Simulation summary

non-crystalline HfO2 carrying 6.7 fluorine atoms per nm² of surface, Ta atom (bonded to 5 Cl, and to F of the surface) of intact adsorbed TaCl5, surface concentration Γ = 0.84 nm⁻² / r2SCAN+rVV10 (remark: one small patch, and a learned potential made the glass; the surface is metastable, as it has a lower form) / minimum bond distance r_min(Ta–Cl) 2.25 Å / length of the longest tantalum–chlorine bond 2.45 Å / r(Ta_ads–F_surf) 2.04 Å / height above the topmost non-hydrogen atom of the adsorbate-free surface 0.0 Å